Task: estimate the PET-MAD result for the (10-10) face of In3Pd2Hf3 (P-62m).
Answer: adsorption energy of whole CO by a learned potential, which relaxed the structures -2.79 eV